Computed values

With HSE06-D3(BJ)//r2SCAN+rVV10, we obtain for the reaction CH3* → CH3(g) (desorption of a radical) at a surface As atom on otherwise clean AlAs(001)-c(4×4)β (a neighbouring As bears nothing, the dimer is the middle one of its block, 1.28 nm² cell) (remark: not checked against measurements) a desorption energy of 1.29 eV.
Calculations on the reaction Cl* → Cl(g) (desorption of a radical) at a surface As atom on otherwise clean InAs(001) with the β2(2×4) reconstruction (a neighbouring As bears nothing, the dimer is a top one, 2.96 nm² cell) with rev-vdW-DF2//r2SCAN+rVV10 (remark: not checked against measurements) yield a desorption energy of 2.12 eV.
With rev-vdW-DF2//r2SCAN+rVV10, we obtain for the reaction CH3* → CH3(g) (desorption of a radical) at a surface In atom at the trench's edge on otherwise clean InAs(001) with the β2(2×4) reconstruction (a neighbouring As bears nothing, 2.96 nm² cell) (remark: not checked against measurements) a desorption energy of 1.29 eV.